Simulation summary

Task: estimate the r²SCAN+rVV10 result for ZrCp(NMe2)3 adsorbed on bare CoSi2(111), ending in a Si-Co-Si trilayer (intact molecule, surface coverage 0.91 nm^-2) (remark: partly dissociated, with a bond stretched by over 18%).
Answer: shortest bond length between an Zr atom of the adsorbate and an Co atom of the surface 3.22 Å, largest Zr-C bond length change upon adsorption 1.736 Å, largest Zr-N bond length change upon adsorption 0.255 Å and largest C-C bond length change, adsorbed minus free molecule -0.039 Å